{"compound": "LiNbO3-type LiTaO3", "system": "Re_Ta center", "method": "DD-RSH-CAM", "remark": "this charge state isn't settled", "minimum Re–O interatomic distance in charge state -1 [angstrom]": 1.99, "off-center displacement of Re (charge state -1) [angstrom]": 0.09, "minimum Re–O interatomic distance in charge state -2 [angstrom]": 2.01, "off-center displacement of Re (charge state -2) [angstrom]": 0.11, "minimum Re–O interatomic distance in charge state -4 [angstrom]": 2.00, "off-center displacement of Re (charge state -4) [angstrom]": 0.12}
{"compound": "YAG (Y3Al5O12)", "space_group": "Ia-3d", "system": "Re on Y's site", "method": "r²SCAN", "minimum Re–O interatomic distance in charge state -2 [angstrom]": 2.08, "off-center displacement of Re (charge state -2) [angstrom]": 1.01}
{"compound": "Pb2ZrTiO6", "space_group": "R3m", "system": "Re on Zr's site", "method": "r²SCAN", "minimum Re–O interatomic distance in charge state -3 [angstrom]": 2.07, "off-center displacement of Re (charge state -3) [angstrom]": 0.11}
{"compound": "B-Nb2O5", "system": "Re_Nb center", "method": "HSE06", "remark": "this charge state isn't settled", "minimum Re–O interatomic distance in charge state +2 [angstrom]": 1.71, "off-center displacement of Re (charge state +2) [angstrom]": 0.10, "minimum Re–O interatomic distance in charge state +1 [angstrom]": 1.71, "off-center displacement of Re (charge state +1) [angstrom]": 0.11, "minimum Re–O interatomic distance in charge state 0 [angstrom]": 1.78, "off-center displacement of Re (charge state 0) [angstrom]": 0.14}
{"compound": "PbZrO3", "space_group": "Pbam", "system": "Re on Pb's site, on the 4h site with 8 O neighbours at a mean 2.73 Å", "method": "r²SCAN", "minimum Re–O interatomic distance in charge state +2 [angstrom]": 2.03, "off-center displacement of Re (charge state +2) [angstrom]": 0.61, "minimum Re–O interatomic distance in charge state 0 [angstrom]": 2.01, "off-center displacement of Re (charge state 0) [angstrom]": 1.32, "minimum Re–O interatomic distance in charge state -1 [angstrom]": 2.08, "off-center displacement of Re (charge state -1) [angstrom]": 1.82}